bare, unpassivated (110) RuAl, surface Ru atom (bonded to 6 Al and 4 Ru, and to C of the adsorbate; 0.1 Å above the adsorbate-free surface's top heavy atom; one of 2 alike) beside intact adsorbed CH3, θ = 1.00 nm⁻²
functional: r²SCAN ΔSCF on r²SCAN+rVV10 geometries
remark: its lab check passed, but had no case like this
core-level Ru 3d5/2 binding-energy shift (relative to the substrate's own line): 0.09 eV
initial-state part of the Ru 3d5/2 shift (relative to the substrate's own line): 0.21 eV
final-state (screening) part of the Ru 3d5/2 shift (relative to the substrate's own line): -0.12 eV